Calculated properties

Q: What does r2SCAN give for pre-perovskite PbTiO3 (I4/m) (at 5 GPa)?
A: The electron effective mass m* is 1.07 mₑ.

Task: estimate the HSE06+D3(BJ) result for C₂₆H₁₂Se₈ (P1̄) (with the lattice vectors of C₂₆H₁₂S₈).
Answer: electron effective mass m* 2.55 mₑ

Q: What does PBEsol give for Na₆Cs₃SbAs₂O₁₂ (I222) (+3% shear deformation between [010] and [001])?
A: The electron effective mass m* is 0.49 mₑ.

Task: estimate the r2SCAN result for Ga4AlAs3Sb2 (Imm2) (at 1 GPa).
Answer: electron effective mass m* 0.06 mₑ

Task: estimate the rSCAN result for SnAg₂MgS₄ (P4̄2m).
Answer: electron effective mass m* 0.20 mₑ

Task: estimate the MGGAC result for C4S6 (P21/c) (remark: doubtful).
Answer: electron effective mass m* 1.60 mₑ

Task: estimate the rVV10 result for C₉H₇P₃ (P1̄) ((001) in-plane biaxial strain of +2%, no out-of-plane cell relaxation) (remark: doubtful).
Answer: electron effective mass m* 1.69 mₑ

Task: estimate the rVV10 result for C₆H₁₆O₁₄ (P1̄) (-1.5% biaxial strain parallel to (001)).
Answer: electron effective mass m* 0.67 mₑ

Q: What does r2SCAN give for Na₅CsAs₂ (Immm)?
A: The electron effective mass m* is 0.11 mₑ.

Task: estimate the r2SCAN result for TiSn₂O₄ (P4₂/mbc) ((001) in-plane biaxial strain of +4.5%, no out-of-plane cell relaxation).
Answer: electron effective mass m* 1.17 mₑ

Q: What does LDA give for PbCdSe2 (P63mc)?
A: The electron effective mass m* is 0.24 mₑ.

Task: estimate the vdW-DF-C09 result for GaCd₂LiSe₄ (I4̄2m).
Answer: electron effective mass m* 0.14 mₑ

Task: estimate the LDA result for Zn₂Mg₂PbSeTe₄ (Cm).
Answer: electron effective mass m* 0.21 mₑ

Task: estimate the mBJ result for B₆P₅As (Cm) (remark: doubtful).
Answer: electron effective mass m* 0.33 mₑ

Task: estimate the r2SCAN+D3(BJ) result for TaOI₃ (C2/m) (remark: doubtful).
Answer: electron effective mass m* 4.15 mₑ

Q: What does TM give for SnNaF₂Br (P2₁/m) (with the lattice vectors of NaSnF₂Cl)?
A: The electron effective mass m* is 0.69 mₑ.

Task: estimate the HSE06 result for Sr2AuAsO6 (C2/m) (-0.75% biaxial strain in the (010) plane).
Answer: electron effective mass m* 2.55 mₑ

Task: estimate the r2SCAN+rVV10 result for double perovskite NbAlSr₂O₆ (+0.75% biaxial strain parallel to (111)) (remark: doubtful: the result may have an error that comes from the set-up or the analysis).
Answer: electron effective mass m* 0.96 mₑ

Task: estimate the PBEsol result for TaAgO₃ (C2/m).
Answer: electron effective mass m* 0.50 mₑ

Task: estimate the BEEF-vdW result for AlGa₃BN₅ (R3m).
Answer: electron effective mass m* 0.24 mₑ

Task: estimate the rVV10 result for C14H14Cl2N2OZn (P-1) (at 1 GPa) (remark: doubtful: the cell isn't fully relaxed).
Answer: electron effective mass m* 5.92 mₑ

Task: estimate the HSE06 result for 2H-NiBaO₃ (P6₃/mmc) ((0001) in-plane biaxial strain of +2%, no out-of-plane cell relaxation) (remark: doubtful).
Answer: electron effective mass m* 1.45 mₑ

Q: What does PBEsol give for scheelite WSrO₄?
A: The electron effective mass m* is 2.92 mₑ.

Task: estimate the HSE06 result for B2Al4As5P (P3m1).
Answer: electron effective mass m* 0.17 mₑ